Relaxed structures from a DFT study of interstitial O near the interface of amorphous Al2O3 on amorphous InGaZn4O7

They can include metastable forms and reference structures, such as a clean host or a free molecule. Learned potentials proposed many of the starting structures, and made any amorphous part.

A periodic cell (Al52Ga11In11O156Zn44, charge -2), relaxed in r2SCAN:
274
Lattice="11 0 0 0 11 0 0 0 25.5228" pbc="T T T"
Al 3.616 1.355 0.021
Zn 3.543 4.395 0.057
Zn 0.554 1.331 0.222
O 5.505 3.898 0.177
O 8.558 7.745 0.165
Al 10.674 4.579 0.351
Zn 2.227 6.975 0.387
Zn 5.066 8.623 0.36
Ga 6.638 0.49 0.508
Zn 10.505 7.907 0.494
O 7.002 9.722 0.562
In 7.543 5.799 0.678
O 3.189 8.842 0.782
Zn 8.609 2.281 1.447
O 2.965 5.601 1.446
O 5.966 7.195 1.408
O 3.932 1.879 1.68
O 10.417 1.549 1.836
O 6.851 1.348 2.115
O 7.75 3.946 2.078
O 10.839 4.47 2.139
O 0.837 7.607 2.129
In 7.727 8.434 2.108
In 5.684 3.19 2.287
Zn 4.438 6.517 2.401
O 8.585 6.55 2.535
Zn 1.326 5.709 2.605
Zn 2.354 8.908 2.639
Zn 10.739 10.875 2.809
O 9.527 9.357 2.91
O 1.67 10.694 2.911
Ga 3.025 0.959 3.033
Zn 0.318 2.774 3.174
O 4.853 4.88 3.335
Zn 10.486 7.731 3.634
O 3.759 7.904 3.631
O 6.918 9.575 3.619
In 8.92 4.81 3.656
Zn 6.271 0.621 3.849
O 2.152 2.442 3.792
O 4.375 10.983 3.79
O 5.487 2.518 4.369
Zn 5.257 8.921 4.447
O 1.944 5.467 4.454
Ga 8.612 10.021 4.559
O 10.188 3.345 4.712
In 3.408 3.843 4.7
O 10.253 0.159 4.772
Zn 5.729 5.73 4.862
O 0.886 8.363 4.935
O 9.952 6.253 4.998
Zn 2.574 7.315 5.112
O 7.644 0.434 5.321
O 7.554 5.007 5.304
Zn 0.889 10.286 5.407
O 6.336 7.38 5.564
O 8.95 8.588 5.648
Zn 4.259 0.496 5.675
In 0.369 4.825 5.762
Zn 9.432 1.592 5.898
Ga 8.11 6.867 5.928
O 4.648 4.643 6.12
O 2.419 0.225 6.162
In 6.444 3.206 6.206
O 5.04 9.754 6.177
O 1.866 3.603 6.638
In 10.668 7.936 6.736
O 3.263 7.735 6.853
Zn 6.625 10.815 6.896
O 5.355 1.45 6.984
Zn 1.587 1.669 7.026
O 8.182 2.407 7.152
Zn 5.4 8.178 7.278
O 0.593 6.151 7.441
O 0.727 9.559 7.426
Zn 2.822 9.596 7.426
O 10.747 1.536 7.516
O 8.791 6.991 7.716
Zn 4.703 5.086 8.019
O 6.272 4.015 8.218
Zn 2.381 6.775 8.245
O 6.727 9.533 8.324
Zn 9.75 2.866 8.534
Ga 1.993 3.848 8.517
O 5.602 6.738 8.538
Zn 4.276 1.204 8.58
Zn 0.029 10.926 8.632
O 2.591 2.127 8.843
Zn 7.052 2.365 8.861
Zn 7.32 5.647 8.852
O 3.837 10.312 8.924
Zn 10.257 5.753 8.99
O 3.135 5.117 9.149
O 8.818 4.484 9.254
O 0.422 4.01 9.414
In 8.29 8.623 9.389
O 9.525 10.259 9.652
O 2.326 7.758 9.833
O 5.741 1.29 9.887
Zn 5.672 10.166 10.007
O 8.689 2.073 10.08
O 1.188 0.017 10.22
O 10.444 7.209 10.238
O 7.542 6.974 10.43
Zn 5.536 7.228 10.419
In 2.828 9.615 10.708
Ga 8.344 0.464 11.003
In 2.224 1.7 10.967
Ga 8.462 3.721 11.062
Ga 1.085 7.261 11.071
O 7.347 9.882 11.05
O 4.745 8.808 11.225
O 6.645 3.871 11.328
Zn 3.526 4.975 11.28
Zn 10.733 9.959 11.263
Zn 0.444 4.394 11.393
Ga 5.612 2.229 11.532
O 3.845 3.065 11.451
O 9.652 5.001 11.743
Zn 9 6.922 11.793
O 3.426 0.266 11.906
O 4.934 6.105 11.947
O 1.73 5.757 12.038
O 1.162 8.85 11.999
O 0.729 2.626 12.125
O 9.74 0.317 12.217
O 7.161 1.31 12.207
O 9.371 8.629 12.65
Zn 6.436 5.221 12.776
Ga 10.209 1.861 13.005
Zn 4.707 7.811 12.973
Zn 7.675 9.524 12.965
O 8.769 3.022 13.133
O 5.254 1.688 13.494
Al 3.867 0.538 13.573
O 8.003 6.178 13.598
Zn 9.405 4.879 13.738
Zn 10.992 8.697 13.671
Ga 7.154 2.248 13.918
O 3.007 7.527 13.874
Al 1.967 6.072 14.027
Zn 1.466 2.846 14.148
Zn 4.246 3.198 14.104
O 6.317 8.279 14.078
O 2.81 4.471 14.23
O 6.272 4.009 14.319
O 0.346 6.902 14.275
O 2.826 1.56 14.447
O 4.178 9.962 14.366
O 10.99 4.236 14.46
O 10.964 1.489 14.575
O 7.214 10.556 14.591
O 1.252 9.775 14.775
Al 7.586 7.294 14.934
Al 2.804 8.919 14.925
Al 5.753 9.739 15.222
Al 0.385 0.132 15.537
O 7.801 1.849 15.709
O 8.962 7.924 15.845
Al 8.138 0.152 15.933
Al 5.945 4.746 15.986
O 4.407 5.697 16.038
O 1.866 5.997 16.046
Al 0.243 6.755 16.032
O 9.753 10.466 15.95
O 4.581 3.24 16.146
Al 10.887 3.952 16.164
Al 3.025 4.44 16.164
O 6.88 6.355 16.235
O 1.562 3.309 16.337
O 5.318 0.159 16.534
O 3.143 8.419 16.575
O 10.126 5.546 16.679
O 6.209 8.854 16.689
Al 9.745 9.006 16.939
O 7.411 4.154 16.966
O 0.34 8.237 17.047
O 0.9 0.567 17.091
Al 4.852 1.776 17.079
O 9.889 2.986 17.185
Al 8.013 2.545 17.413
Al 3.492 6.51 17.39
Al 1.646 2.016 17.535
Al 8.532 5.402 17.524
O 7.73 10.917 17.683
Al 6.411 7.445 17.779
Al 1.912 8.671 17.822
Al 6.055 10.214 17.936
O 3.308 1.54 17.953
O 3.125 4.739 17.97
O 6.188 2.312 18.179
O 4.993 6.615 18.461
O 7.75 6.594 18.596
O 2.402 7.214 18.628
O 9.514 9.426 18.666
O 2.204 10.04 18.851
O 8.84 1.861 18.965
O 1.107 2.939 18.951
Al 10.201 3.089 19.057
O 9.145 4.566 19.099
O 6.049 8.831 19.101
Al 8.932 0.113 19.182
Al 3.321 0.342 19.249
O 5.076 0.106 19.307
Al 2.514 4.187 19.497
Al 5.743 3.082 19.681
O 6.432 4.678 20.049
O 3.948 3.091 20.118
O 1.124 5.306 20.068
Al 8.168 5.617 20.146
Al 5.177 5.924 20.067
Al 10.007 8.491 20.059
O 0.731 8.41 20.184
O 10.683 0.25 20.281
Al 2.018 6.966 20.332
Al 1.177 10.147 20.433
O 9.35 6.975 20.468
O 7.778 10.835 20.544
O 3.562 5.569 20.647
Al 5.064 8.629 20.556
Al 6.109 0.322 20.803
O 2.459 0.408 20.807
O 10.495 3.037 20.925
O 3.331 8.328 20.98
O 5.927 2.045 21.118
O 5.855 7.137 21.196
Al 0.537 4.369 21.409
O 9.505 9.177 21.638
Al 10.736 1.443 21.655
O 5.325 9.978 21.652
Al 4.304 2.607 21.837
O 2.151 3.782 22.041
O 8.35 5.545 22.026
O 1.831 6.646 22.145
Al 9.025 7.294 22.184
Al 8.414 10.495 22.218
O 0.951 10.063 22.391
O 9.237 1.138 22.534
Al 3.269 5.324 22.505
Al 2.349 0.319 22.597
Al 2.981 8.061 22.749
O 3.974 1.141 22.776
O 4.709 4.065 22.815
O 1.063 1.625 22.92
O 6.85 0.31 23.02
O 10.766 4.814 22.964
O 7.63 7.926 23.01
Al 5.972 7.204 23.08
O 4.208 6.809 23.17
Al 8.936 4.584 23.346
O 10.431 7.488 23.274
O 7.538 3.37 23.406
Al 10.616 9.299 23.39
Al 5.082 10.559 23.375
O 3.27 9.833 23.482
Al 7.902 1.653 23.565
Al 0.814 6.358 23.665
Al 1.632 3.266 23.763
O 8.969 9.943 23.891
Al 6.026 4.21 24.008
O 2.264 5.092 24.094
O 5.748 8.856 24.086
O 6.535 5.868 24.21
O 1.939 7.861 24.23
Al 7.702 8.883 24.55
O 3.022 2.748 24.741
Al 2.114 9.565 25.003
O 5.044 0.408 25.081
O 0.395 3.16 25.112
O 9.063 4.727 25.13
O 0.291 9.522 25.108
O 8.02 1.47 25.29
O 2.168 0.332 25.434
O 0.331 6.151 25.438

A periodic cell (Al52Ga11In11O156Zn44, charge -2), relaxed in r2SCAN:
274
Lattice="11 0 0 0 11 0 0 0 25.5228" pbc="T T T"
Al 3.594 1.348 0.027
Zn 3.506 4.387 0.085
Zn 0.539 1.334 0.244
O 5.477 3.916 0.194
O 8.529 7.721 0.158
Al 10.658 4.565 0.377
Zn 5.046 8.6 0.375
Ga 6.62 0.478 0.495
Zn 2.161 6.986 0.466
Zn 10.472 7.886 0.508
O 6.981 9.708 0.558
In 7.513 5.768 0.689
O 3.173 8.844 0.809
Zn 8.565 2.283 1.447
O 5.939 7.163 1.419
O 2.926 5.583 1.48
O 3.882 1.9 1.678
O 10.385 1.556 1.831
O 6.803 1.364 2.077
O 7.7 3.952 2.078
O 0.844 7.581 2.131
In 7.707 8.407 2.104
O 10.815 4.458 2.163
In 5.628 3.201 2.331
Zn 4.408 6.502 2.433
O 8.598 6.536 2.523
Zn 1.31 5.668 2.692
Zn 2.353 8.911 2.689
Zn 10.716 10.877 2.782
O 9.524 9.336 2.885
O 1.653 10.705 2.925
Ga 3.002 0.986 3.048
Zn 0.284 2.763 3.219
O 4.765 4.875 3.415
Zn 10.481 7.716 3.613
O 6.914 9.546 3.604
In 8.896 4.798 3.657
O 3.75 7.892 3.672
Zn 6.253 0.595 3.793
O 2.127 2.45 3.84
O 4.348 10.971 3.754
O 5.484 2.487 4.372
Zn 5.242 8.947 4.458
Ga 8.626 10.035 4.52
O 1.806 5.459 4.568
O 10.289 0.16 4.742
O 10.099 3.3 4.705
In 3.292 3.897 4.832
Zn 5.702 5.74 4.895
O 0.908 8.414 4.877
O 9.874 6.319 5.028
O 7.699 0.514 5.14
Zn 2.53 7.276 5.152
O 7.508 4.968 5.274
Zn 0.953 10.346 5.311
Zn 4.298 0.571 5.632
O 6.36 7.385 5.571
O 8.95 8.674 5.704
Zn 9.4 1.608 5.864
Ga 8.14 6.911 5.906
In 0.117 4.771 6.005
O 2.452 0.256 6.147
O 5.221 9.912 6.134
In 6.467 3.215 6.181
O 4.676 4.619 6.196
O 1.85 3.623 6.688
In 10.72 8.009 6.665
O 3.36 7.846 6.809
Zn 6.76 0.121 6.903
O 5.213 1.615 6.988
Zn 1.579 1.689 7.001
O 7.92 1.983 7.207
Zn 5.456 8.341 7.244
O 0.786 6.358 7.401
O 0.773 9.586 7.442
Zn 2.82 9.657 7.394
O 10.735 1.473 7.464
O 9.691 4.497 7.561
O 8.713 7.121 7.757
Zn 4.859 5.142 8.055
O 6.58 4.215 8.236
Zn 2.537 6.85 8.226
O 6.725 9.741 8.327
Zn 9.91 2.873 8.525
O 5.609 6.883 8.515
Zn 4.238 1.213 8.572
Ga 2.061 3.873 8.551
Zn 0.049 10.925 8.622
Zn 7.451 5.855 8.728
Zn 10.426 5.744 8.829
O 2.558 2.123 8.89
Zn 7.053 2.451 8.906
O 3.823 10.328 8.933
O 3.252 5.118 9.148
In 8.221 8.723 9.317
O 0.523 4.02 9.527
O 9.513 10.312 9.671
O 5.705 1.391 9.898
O 2.429 7.702 9.896
O 8.775 2.25 10.032
Zn 5.649 10.24 10.002
O 1.152 0.004 10.253
O 10.505 6.994 10.271
O 7.574 7.019 10.365
Zn 5.515 7.264 10.4
In 2.821 9.616 10.699
Ga 8.41 0.508 10.902
In 2.17 1.714 10.978
Ga 1.137 7.207 11.075
O 7.319 10.012 11.082
O 4.771 8.862 11.237
O 6.556 3.963 11.318
Zn 3.51 5.011 11.277
Zn 10.717 9.946 11.293
Zn 0.348 4.39 11.44
Ga 5.538 2.321 11.517
O 3.782 3.096 11.535
Ga 8.282 3.352 11.523
O 9.458 4.817 11.619
Zn 9.013 6.86 11.706
O 3.399 0.278 11.895
O 4.92 6.16 11.942
O 1.157 8.814 11.981
O 7.325 1.635 12.064
O 1.71 5.713 12.088
O 9.716 0.351 12.22
O 0.706 2.618 12.188
O 9.397 8.607 12.57
Zn 6.41 5.284 12.788
Zn 7.713 9.511 12.945
Zn 4.691 7.859 12.967
Ga 10.246 1.823 13.1
O 5.34 1.611 13.421
O 8.815 3.006 13.406
Al 3.895 0.511 13.545
O 8.024 6.192 13.576
Zn 9.472 4.96 13.725
Zn 0.004 8.659 13.65
O 3.002 7.514 13.885
Ga 7.123 2.235 14.022
Al 1.969 6.043 14.038
Zn 4.269 3.158 14.092
O 6.349 8.301 14.058
Zn 1.513 2.84 14.155
O 6.248 4.001 14.307
O 2.832 4.453 14.252
O 0.33 6.877 14.281
O 2.917 1.582 14.431
O 4.187 9.943 14.36
O 0.023 4.244 14.453
O 0.036 1.465 14.639
O 7.227 10.6 14.56
O 1.251 9.752 14.776
Al 7.588 7.293 14.929
Al 2.807 8.902 14.94
Al 5.774 9.745 15.213
Al 0.387 0.082 15.585
O 7.763 1.825 15.777
O 8.969 7.915 15.832
Al 8.123 0.131 15.968
Al 5.938 4.743 15.993
O 4.397 5.679 16.047
Al 0.249 6.745 16.043
O 9.742 10.451 15.969
O 4.604 3.219 16.148
O 1.864 5.982 16.051
Al 10.895 3.934 16.159
Al 3.034 4.413 16.168
O 6.85 6.356 16.203
O 1.567 3.279 16.335
O 5.332 0.152 16.533
O 3.141 8.411 16.588
O 10.132 5.532 16.677
O 6.236 8.855 16.677
O 7.413 4.157 16.961
Al 9.736 8.982 16.955
O 0.913 0.53 17.127
Al 4.862 1.765 17.101
O 0.341 8.229 17.052
O 9.885 2.985 17.188
Al 3.483 6.482 17.402
Al 1.65 1.996 17.548
Al 8.002 2.551 17.452
Al 8.554 5.375 17.543
O 7.725 10.888 17.709
Al 6.401 7.427 17.767
Al 1.914 8.656 17.844
O 3.313 1.521 17.959
O 3.115 4.711 17.974
Al 6.049 10.2 17.95
O 6.193 2.315 18.2
O 4.993 6.581 18.453
O 7.751 6.58 18.576
O 2.397 7.19 18.636
O 9.51 9.405 18.674
O 2.221 10.019 18.872
O 8.845 1.845 18.97
O 1.104 2.924 18.953
Al 10.207 3.072 19.068
O 9.136 4.546 19.11
O 6.008 8.805 19.088
Al 8.934 0.095 19.203
O 5.083 0.105 19.318
Al 3.324 0.333 19.271
Al 2.508 4.176 19.514
Al 5.735 3.071 19.704
O 3.94 3.073 20.125
O 6.428 4.669 20.054
O 1.11 5.291 20.073
Al 5.167 5.91 20.072
Al 10.001 8.475 20.071
Al 8.155 5.605 20.155
O 0.726 8.396 20.18
O 10.674 0.234 20.282
Al 2.01 6.949 20.346
Al 1.173 10.132 20.447
O 9.332 6.963 20.469
O 3.55 5.552 20.646
Al 5.043 8.614 20.563
O 7.768 10.813 20.55
Al 6.106 0.311 20.837
O 2.445 0.401 20.818
O 10.493 3.02 20.926
O 3.314 8.307 20.992
O 5.92 2.037 21.137
O 5.845 7.124 21.192
Al 0.525 4.357 21.422
O 9.501 9.163 21.643
Al 10.726 1.428 21.664
O 5.303 9.96 21.655
Al 4.286 2.594 21.853
O 2.143 3.767 22.04
O 8.344 5.531 22.031
O 1.818 6.63 22.155
Al 9.015 7.279 22.193
Al 8.405 10.473 22.227
O 0.935 10.051 22.396
O 9.22 1.123 22.529
Al 3.257 5.307 22.517
Al 2.331 0.307 22.614
O 3.961 1.121 22.776
O 4.697 4.055 22.816
Al 2.968 8.04 22.77
O 1.047 1.616 22.925
O 6.832 0.294 23.006
O 10.75 4.794 22.973
O 7.614 7.924 23
Al 5.961 7.189 23.083
O 4.2 6.789 23.166
O 10.424 7.471 23.276
O 7.515 3.359 23.411
Al 8.917 4.573 23.363
Al 10.605 9.281 23.406
Al 5.057 10.537 23.384
O 3.251 9.814 23.49
Al 7.883 1.642 23.56
Al 0.809 6.342 23.687
Al 1.619 3.259 23.773
O 8.956 9.926 23.897
Al 6.002 4.202 24.023
O 2.246 5.074 24.097
O 5.727 8.836 24.091
O 6.534 5.855 24.202
O 1.939 7.834 24.257
Al 7.683 8.868 24.554
O 3.021 2.74 24.729
Al 2.101 9.547 25.024
O 5.019 0.397 25.079
O 0.393 3.158 25.126
O 9.048 4.701 25.145
O 0.278 9.494 25.118
O 8.011 1.448 25.279
O 2.144 0.325 25.422
O 0.304 6.137 25.446

A periodic cell (Al52Ga11In11O156Zn44, charge -2), relaxed in r2SCAN:
274
Lattice="11 0 0 0 11 0 0 0 25.5228" pbc="T T T"
Al 3.598 1.351 0.035
Zn 3.524 4.384 0.053
Zn 0.535 1.325 0.22
O 5.478 3.867 0.18
O 8.541 7.742 0.175
Al 10.662 4.567 0.354
Zn 2.204 6.971 0.399
Zn 5.057 8.62 0.385
Ga 6.628 0.496 0.516
Zn 10.492 7.895 0.477
O 6.995 9.728 0.572
In 7.546 5.806 0.684
O 3.179 8.837 0.794
Zn 8.593 2.303 1.448
O 2.957 5.593 1.444
O 5.976 7.189 1.433
O 3.912 1.88 1.692
O 10.4 1.558 1.838
O 6.84 1.368 2.119
O 7.73 3.977 2.082
O 10.829 4.463 2.141
O 0.835 7.591 2.097
In 7.721 8.444 2.119
In 5.659 3.193 2.294
Zn 4.427 6.51 2.399
Zn 1.321 5.696 2.607
O 8.647 6.584 2.563
Zn 2.326 8.895 2.649
Zn 10.719 10.887 2.805
O 9.516 9.37 2.909
Ga 3.012 0.957 3.046
O 1.653 10.686 2.96
Zn 0.307 2.773 3.18
O 4.833 4.875 3.342
Zn 10.446 7.696 3.573
O 3.756 7.902 3.622
O 6.914 9.589 3.627
In 8.913 4.816 3.668
Zn 6.268 0.622 3.847
O 2.137 2.44 3.801
O 4.371 10.987 3.79
O 5.462 2.513 4.39
Zn 5.239 8.936 4.441
O 1.929 5.458 4.457
Ga 8.615 10.033 4.564
O 10.172 3.349 4.715
In 3.392 3.838 4.718
O 10.253 0.162 4.777
O 0.881 8.344 4.848
Zn 5.704 5.745 4.86
O 9.945 6.255 5.03
Zn 2.567 7.306 5.099
O 7.647 0.456 5.319
O 7.533 5.019 5.298
Zn 0.931 10.274 5.324
O 6.313 7.393 5.56
Zn 4.273 0.541 5.675
O 8.928 8.596 5.656
In 0.36 4.814 5.779
Zn 9.421 1.602 5.903
Ga 8.082 6.877 5.926
O 2.425 0.247 6.139
O 4.642 4.651 6.124
In 6.43 3.226 6.217
O 5.035 9.782 6.163
O 1.864 3.603 6.64
In 10.675 7.911 6.656
O 3.265 7.734 6.832
Zn 6.619 10.844 6.888
O 5.353 1.473 7.025
Zn 1.573 1.671 7.017
O 8.172 2.429 7.165
Zn 5.386 8.217 7.285
O 0.767 9.515 7.322
O 0.578 6.158 7.447
Zn 2.852 9.617 7.389
O 10.727 1.559 7.518
O 8.755 6.982 7.713
Zn 4.7 5.131 8.014
O 6.267 4.052 8.232
Zn 2.362 6.787 8.221
O 6.733 9.563 8.308
Ga 1.992 3.832 8.532
O 5.617 6.772 8.539
Zn 0.064 10.883 8.499
Zn 4.241 1.179 8.607
Zn 9.721 2.872 8.566
O 2.554 2.102 8.841
Zn 7.336 5.681 8.822
Zn 7.021 2.388 8.861
O 3.961 10.259 8.867
Zn 10.272 5.783 9.04
O 3.123 5.123 9.114
O 8.817 4.512 9.281
In 8.29 8.616 9.3
O 0.407 4.011 9.414
O 9.559 10.208 9.502
O 5.719 1.351 9.942
O 2.456 7.677 9.866
Zn 5.753 10.22 10.025
O 1.35 10.846 9.959
O 8.559 2.119 10.125
O 10.508 7.314 10.201
O 7.566 7.034 10.43
Zn 5.559 7.253 10.423
In 2.939 9.581 10.649
Ga 8.652 0.431 10.905
In 1.988 1.612 10.939
Ga 8.48 3.816 11.094
Ga 1.142 7.262 11.064
Zn 10.851 9.827 11.072
O 7.42 10.067 11.05
Zn 3.463 5.062 11.258
O 4.841 8.849 11.255
Ga 5.367 2.47 11.37
O 3.661 3.144 11.371
O 6.636 3.853 11.375
Zn 0.436 4.415 11.412
O 10.378 0.62 11.567
O 9.679 5.165 11.696
O 3.399 0.31 11.802
Zn 8.993 7.071 11.81
O 4.948 6.101 11.924
O 1.256 8.85 11.981
O 1.722 5.779 12.059
O 0.759 2.719 12.179
O 9.441 8.822 12.579
Zn 6.45 5.26 12.812
O 8.261 0.868 12.933
Ga 10.052 1.755 12.965
O 8.768 3.219 13.033
Zn 4.699 7.785 12.984
Zn 7.848 9.874 13.028
O 5.553 1.626 13.095
Al 4.028 0.554 13.405
O 8.013 6.252 13.59
Zn 0.053 8.72 13.619
Zn 9.505 5.021 13.702
Ga 7.306 2.252 13.892
O 2.978 7.544 13.867
Al 1.964 6.067 14.037
Zn 1.507 2.826 14.074
Zn 4.366 3.201 14.088
O 2.86 4.488 14.229
O 6.159 8.159 14.21
O 3.091 1.698 14.262
O 6.261 3.982 14.318
O 0.322 6.92 14.267
O 4.166 10.011 14.309
O 10.998 1.456 14.463
O 0.026 4.268 14.455
O 7.122 10.395 14.744
O 1.232 9.811 14.753
Al 2.785 8.968 14.878
Al 7.537 7.311 14.965
Al 5.652 9.617 15.282
Al 0.327 0.14 15.516
O 7.791 1.822 15.727
O 8.924 7.953 15.852
Al 8.067 0.117 15.978
Al 5.953 4.716 16.017
O 1.864 6 16.039
Al 0.238 6.761 16.028
O 9.716 10.494 15.975
Al 10.906 3.964 16.148
Al 3.041 4.428 16.133
O 4.433 5.692 16.061
O 4.613 3.224 16.163
O 1.585 3.283 16.291
O 6.95 6.307 16.292
O 3.139 8.476 16.53
O 5.263 0.117 16.584
O 10.113 5.554 16.669
O 6.122 8.794 16.774
Al 9.735 9.012 16.942
O 0.928 0.573 17.034
O 7.408 4.116 16.978
O 0.336 8.249 17.031
Al 4.856 1.754 17.105
O 9.916 2.975 17.16
Al 8.035 2.53 17.417
Al 3.501 6.479 17.41
Al 1.65 2.02 17.518
Al 8.489 5.425 17.489
O 7.69 10.876 17.725
Al 1.921 8.688 17.785
Al 6.405 7.427 17.854
O 3.301 1.546 17.969
O 3.108 4.725 17.956
Al 6.016 10.18 17.978
O 6.193 2.281 18.206
O 4.99 6.582 18.499
O 7.752 6.583 18.641
O 2.411 7.234 18.612
O 9.511 9.409 18.676
O 2.172 10.043 18.847
O 8.864 1.835 18.94
O 1.106 2.938 18.933
Al 10.209 3.083 19.036
O 9.139 4.546 19.074
Al 8.912 0.09 19.193
O 6.059 8.812 19.171
O 5.044 0.079 19.339
Al 3.297 0.335 19.253
Al 2.512 4.178 19.492
Al 5.743 3.063 19.696
O 3.944 3.088 20.124
O 6.436 4.654 20.07
O 1.126 5.302 20.058
Al 5.181 5.898 20.107
Al 10.002 8.464 20.065
Al 8.186 5.585 20.15
O 0.725 8.396 20.196
O 10.668 0.235 20.292
Al 2.014 6.968 20.325
Al 1.159 10.135 20.436
O 9.379 6.936 20.488
Al 5.053 8.611 20.599
O 7.762 10.84 20.561
O 3.552 5.561 20.654
Al 6.087 0.305 20.821
O 2.44 0.397 20.812
O 10.495 3.031 20.911
O 3.316 8.321 20.994
O 5.911 2.028 21.137
O 5.838 7.115 21.234
Al 0.529 4.368 21.401
O 9.479 9.158 21.636
Al 10.722 1.44 21.653
O 5.316 9.964 21.685
Al 4.287 2.599 21.846
O 2.138 3.772 22.039
O 8.331 5.532 22.036
O 1.816 6.635 22.146
Al 9.009 7.282 22.193
Al 8.405 10.489 22.225
O 0.94 10.046 22.396
O 9.226 1.135 22.539
Al 3.252 5.317 22.511
Al 2.333 0.307 22.6
O 3.956 1.132 22.784
O 4.695 4.058 22.823
Al 2.96 8.051 22.762
O 1.047 1.612 22.923
O 6.841 0.299 23.045
O 10.752 4.801 22.959
O 7.617 7.908 23.031
Al 5.956 7.191 23.108
O 4.187 6.802 23.191
O 10.416 7.479 23.286
O 7.524 3.361 23.415
Al 8.925 4.571 23.35
Al 10.606 9.289 23.396
Al 5.067 10.553 23.397
O 3.254 9.827 23.499
Al 7.892 1.646 23.575
Al 0.799 6.346 23.665
Al 1.613 3.255 23.76
O 8.961 9.934 23.895
Al 6.01 4.196 24.02
O 2.245 5.078 24.094
O 5.736 8.845 24.11
O 6.514 5.855 24.236
O 1.919 7.853 24.239
Al 7.687 8.882 24.557
O 2.996 2.734 24.744
Al 2.102 9.559 25.016
O 5.029 0.406 25.097
O 0.372 3.149 25.106
O 9.05 4.717 25.136
O 0.279 9.52 25.113
O 8.016 1.47 25.3
O 0.314 6.136 25.433
O 2.153 0.322 25.466
